rev-vdW-DF2 predicts that CH3COH on the (111) surface of rhodium has a Bader net charge Q_ads of 0.15 e, a ΔΦ upon adsorption (1 adsorbate per 1.01 nm²) of -0.54 eV and a maximum harmonic vibrational wavenumber of the adsorbate of 3162 cm-1.

r2SCAN+rVV10 gives (2,4-dimethylpentadienyl)(ethylcyclopentadienyl)ruthenium adsorbed on amorphous SiO2 with 4.1 OH per nm² (coverage 0.69 × 10¹⁴ cm⁻², molecular state) (remark: one small patch, and a learned potential made the glass; the surface is metastable, as it has a lower form) a sum of the net atomic Bader charges over the adsorbate of 0.11 e and an adsorption-induced vacuum level shift of -0.44 eV.

rev-vdW-DF2 gives SiF3 adsorbed on Si-terminated MnP-type RhSi(011) (axes b < a < c) a Bader net charge Q_ads of 0.00 e, a ΔΦ upon adsorption (1 adsorbate per 1.58 nm²) of 0.44 eV and a maximum harmonic vibrational wavenumber of the adsorbate of 839 cm-1.

rev-vdW-DF2 gives star-C4 adsorbed on Mo(321) (star-C4: three bare carbon atoms around a fourth) a Bader net charge Q_ads of -2.44 e, a ΔΦ upon adsorption (1 adsorbate per 1.11 nm²) of 0.23 eV and a maximum harmonic vibrational wavenumber of the adsorbate of 1224 cm-1.

rev-vdW-DF2 gives Ru(C6H6) on the (0001) surface of ruthenium a Bader net charge Q_ads of 0.21 e, a ΔΦ upon adsorption (1 adsorbate per 1.02 nm²) of -1.20 eV and a maximum harmonic vibrational wavenumber of the adsorbate of 3112 cm-1.

r2SCAN+rVV10 predicts that Si2Cl6 adsorbate on 4H-SiC(0001) with a complete Si–H termination layer (coverage 1.02 × 10¹⁴ cm⁻², molecular state) has a sum of the net atomic Bader charges over the adsorbate of -0.01 e and an adsorption-induced vacuum level shift of -0.04 eV.

r2SCAN+rVV10 gives SiCl4 on the 2×1 reconstructed Si(100) surface terminated by one Cl per dimer atom (coverage 0.85 × 10¹⁴ cm⁻², molecular state) a sum of the net atomic Bader charges over the adsorbate of 0.00 e and an adsorption-induced vacuum level shift of 0.03 eV.

r2SCAN+rVV10 predicts that GeF4 adsorbed on bare Cu(111) (coverage 1.14 per nm², intact) (remark: at best metastable, as a reacted form is lower in r2SCAN+rVV10) has a sum of the net atomic Bader charges over the adsorbate of -1.06 e and a work function change upon adsorption of 1.29 eV.

r2SCAN+rVV10 predicts that Hf(OtBu)4 adsorbed on amorphous Si3N4 with 4.3 NH2 and 4.3 NH per nm² (coverage 0.43 × 10¹⁴ cm⁻², molecular state) (remark: one small patch, and a learned potential made the glass; the surface is metastable, as it has a lower form) has a sum of the net atomic Bader charges over the adsorbate of -0.04 e and an adsorption-induced vacuum level shift of 0.19 eV.

r2SCAN+rVV10 predicts that Hf(NEt2)4 adsorbed on bare W(110) (coverage 0.67 × 10¹⁴ cm⁻², molecular state) has a sum of the net atomic Bader charges over the adsorbate of -0.44 e and a work function change upon adsorption of -1.92 eV.

r2SCAN+rVV10 gives Si2Cl6 on O-precovered Ir(111) (quarter monolayer, fcc hollows, 2×2 periodicity) (coverage 0.98 × 10¹⁴ cm⁻², molecular state) (remark: at best metastable, as a reacted form is lower in r2SCAN+rVV10) a sum of the net atomic Bader charges over the adsorbate of 0.06 e and a work function change upon adsorption of -0.46 eV.

rev-vdW-DF2 predicts that CH3CH2CH on a ScSi(010) surface terminated by both Sc and Si atoms (indexed with c < a < b) has a Bader net charge Q_ads of -1.34 e, a ΔΦ upon adsorption (1 adsorbate per 1.16 nm²) of -0.04 eV and a maximum harmonic vibrational wavenumber of the adsorbate of 2980 cm-1.